DFT results

Compound  Space group  Case  Theory  Remark  Result
gas-phase dissociative electron attachment e⁻ + Cu(NEt2) → Cu + NEt2⁻  -  -  r2SCAN-D4//ωB97X-D3(BJ)  not checked against measurements  minimum energy thermochemically required for the reaction at 0 K 1.40 eV
Mo(CO)2(NO) adsorbed on the Mo(111) surface  -  -  rev-vdW-DF2  -  Bader net charge Q_ads -2.64 e; Δφ on adsorption at 1.2 nm² per adsorbate 0.44 eV; highest harmonic wavenumber of the adsorbate 1338 1/cm
interstitial H near the a-HfO2/a-InGa3Zn2O8 interface  -  within amorphous InGa3Zn2O8, 1.1 Å off interface 1, attached to 1 O in charge state q = +1, to 2 Zn in charge state q = -1  hybrid DFT (HSE06)  one site in one model; shallow levels aren't counted  equilibrium charge state over the entire bandgap of amorphous InGa3Zn2O8 1 e
chlorine adatom on free-standing single-layer 1T-ZrS2  -  -  hybrid DFT (HSE06)  not checked against measurements  ΔHf(q = 0) vs Cl2 gas 0.67 eV
N on O's site in amorphous In-Ga oxide (In:Ga = 1:5)  -  at an O site originally bonded to Ga at 1.83 Å, Ga at 1.85 Å, In at 2.13 Å, Fermi level at the conduction band minimum, against ½N2 and ½O2  HSE06 (relaxed in HSE06)  a learned potential made the glass; not checked against measurements, and a related check on crystals missed; one site in one model  defect formation energy E^f[X^q] for q = +1 6.39 eV; defect formation energy E^f[X^q] for q = 0 4.60 eV; defect formation energy E^f[X^q] for q = -1 3.51 eV
aqueous conversion of [TiO(HPO4)(H2O)4] (distorted octahedral, singlet, ligand bound by 1 phosphoryl O, protonated at phosphoryl O) to [Ti(H2PO4)(OH)3(H2O)2] (octahedral, singlet, ligand bound by 1 phosphoryl O, protonated at phosphoryl O ×2)  -  balanced by liquid water; ligand, in any protonation state: phosphate  r2SCAN-D4/SMD//B3LYP-D4 with no outer waters  not checked against measurements  ΔG⦵ at 25 °C -12.5 kJ mol⁻¹
niobium triiodide  P63/mcm, no. 193  -  optB88-vdW//rev-vdW-DF2  not checked against measurements; has imaginary modes; open d shells are described poorly without a U  free energy of formation at 200 °C from solid niobium and I2 gas at 1 bar, with harmonic phonons -0.512 eV/atom; free energy of formation at 300 °C from solid niobium and I2 gas at 1 bar, with harmonic phonons -0.454 eV/atom; free energy of formation at 400 °C from solid niobium and I2 gas at 1 bar, with harmonic phonons -0.398 eV/atom
wurtzite zinc oxide  P63mc, no. 186  N–N defect pair (N_O–N_O), charge +1, spin 1/2, about C1 symmetry, nucleus: Zn with 3 O at 1.92 to 1.93 Å and 1 N at 2.16 Å, 2.16 Å from the atom with the most spin  hybrid DFT (HSE06)  this charge is never the stable one; the isotropic part lacks core polarization  principal component of A(⁶⁷Zn) with the smallest absolute value 8.85 MHz; ⁶⁷Zn principal hyperfine coupling constant (intermediate in magnitude) 9.85 MHz; zinc-67 hyperfine interaction along the principal axis of strongest coupling 15.2 MHz
copper  Fm-3m, no. 225  N atom adsorption on the (111) surface, close-packed, square-faceted A steps separated by 12.4 Å terraces on unreconstructed vicinal (557), one N for every 7.6 Å of step  RPBE on rescaled PBEsol geometries  not checked against measurements  step-edge binding energy Eb (most favourable terrace site to most favourable step site, positive for attraction to the step) 0.51 eV; change in step energy per unit length on moving N from the terrace to the step -66 meV/Å; log10 of the step-to-terrace site occupancy ratio (most stable site of each, dilute Boltzmann estimate at 25 °C) 8.7; log10 of the step-to-terrace site occupancy ratio (most stable site of each, dilute Boltzmann estimate at 200 °C) 5.5; log10 of the step-to-terrace site occupancy ratio (most stable site of each, dilute Boltzmann estimate at 400 °C) 3.8
gaseous ZrF2Cl2  -  name: dichlorodifluorozirconium  CCSD(T)//ωB97X-D3(BJ)  -  IE_v 12.30 eV
monoclinic HfO2(001) on amorphous SiO2  -  Si atom (bonded to 2 O at 1.67 to 2.00 Å and 1 Si at 2.58 Å; 3.3 Å from the defect's centre; 2.6 Å into the amorphous SiO2 from the interface) at interstitial Hf (charge -2; 1.1 Å into the amorphous SiO2 from the interface) in a stack  hybrid DFT (HSE06)  one small model of the interface; includes a wider rearrangement of the stack; atoms move off their sites  IAO-derived net atomic charge q(Si) in the ground state 0.44 e
CH2C(a) → CH2(a) + C(a), Al3Ti(110), Al termination  -  -  RPBE//rev-vdW-DF2  the saddle has no imaginary mode on a rigid slab  transition-state energy relative to the adsorbed reactant 1.62 eV